First-principles data

HfNi2Si2 (hafnium nickel silicide) [I4/mmm], (100) slab, 3.7 Å slab | DFT (PBE) (remark: doubtful: it includes the strain energy of another functional's geometry) | surface energy γ: 2.04 J m⁻²